Calculated properties

Q: What does r²SCAN+D3(BJ) give for Au2N4TeSe (P1, #1)?
A: The formation energy is -0.02 eV/atom.

Q: What does DFT (PBEsol) give for a (010) slab of RbSb (P2_1/c, #14) (14.3 Å film)?
A: The vacuum work function is 2.98 eV.

Q: What does DFT (r2SCAN) give for a Fe_Ni center in YbNi2B2C (I4/mmm, #139) (10% Fe) (remark: doubtful)?
A: The lattice constant a is 3.501 Å and the unit-cell edge length c is 10.32 Å.

Q: What does AM05 give for a neutral V_Ni center in Ir3NiSi2 (P-4m2, #115) (24-atom cell, from the pure elements) (remark: doubtful: it includes the strain energy of another functional's geometry)?
A: The defect formation enthalpy ΔHf is 1.82 eV.

Task: estimate the DFT (r2SCAN) result for In6Ga4As3P5Sb2 (Cm, #8).
Answer: mean P–neighbor distance (4 nearest neighbors) 2.497 Å and mean As–neighbor distance (4 nearest neighbors) 2.581 Å

Task: estimate the HSEsol result for a (110) slab of Ca2Ni3O8 (C2/m, #12) (10.0 Å film) (remark: doubtful: it includes the strain energy of another functional's geometry).
Answer: E_surf 1.27 J m⁻²

Q: What does r²SCAN+D3(BJ)-ATM+SOC give for Sn substituting for Ga in LaRh2GaGe (I4mm) (1 in 5)?
A: The electronic DOS in a window of about ±0.4 eV centered on the Fermi energy is 0.470 states/eV per atom.

Q: What does PBEsol+D3(BJ) give for a Sb_Te center in InGaSTe (P-6m2, #187) (1 in 8) (remark: doubtful: the moment doesn't fit the electron count, so bands are partly filled on this k-mesh)?
A: The net spin magnetic moment per cell is 0.746 Bohr magnetons and the highest spin magnetic moment among all atomic sites is 0.129 Bohr magnetons.

Task: estimate the r²SCAN+rVV10 result for cinnabar-type HgSe.
Answer: lattice constant a 4.301 Å and unit-cell edge length c 9.808 Å

Q: What does DFT (PBEsol) give for an In_Pb center (next to 6 Se) in ordered PbS0.4Se0.6 (C2/m, #12) (1 in 15)?
A: The computed largest energy gap near the Fermi level is 0.345 eV and the computed energy separation between the highest filled and lowest empty states is 0.000 eV.

Task: estimate the LDA+U+SOC result for a Gd_La center in LaCO (C2/m, #12) (1 in 8).
Answer: net spin magnetic moment per cell 6.948 Bohr magnetons, highest spin magnetic moment among all atomic sites 6.818 Bohr magnetons and magnitude of the largest atomic orbital magnetic moment 0.013 Bohr magnetons

Q: What does DFT (r2SCAN) give for Sc2ZrS (C2/m, #12)?
A: The electronic DOS in a window of about ±0.4 eV centered on the Fermi energy is 0.937 states/eV per atom, the VRH shear modulus G is 23.52 GPa, the Young's modulus (Voigt–Reuss–Hill average) is 64.01 GPa, the Poisson's ratio (Voigt–Reuss–Hill average) is 0.361, the vL (polycrystal) is 5.120 km s⁻¹ and the shear sound speed (polycrystalline) is 2.389 km s⁻¹.

Task: estimate the DFT (r2SCAN) result for a Re_Cu center in CuBC4N4 (P-43m, #215) (1 in 4).
Answer: energy of substitution 3.95 eV

Q: What does rev-vdW-DF2 give for a sheet of Ni2SnTe2 (P63/mmc) (1 layer)?
A: The vacuum work function is 5.13 eV.

Q: What does hybrid DFT (HSE06) give for a P_Te center (next to 6 Te) in PbTe3 (P4/nmm, #129) (1 in 24) (remark: doubtful: it includes the strain energy of another functional's geometry)?
A: The energy of substitution is 0.74 eV.

Q: What does DFT (PBEsol) give for YInN2 (Pmmm, #47)?
A: The ΘD (elastic) is 516.9 K.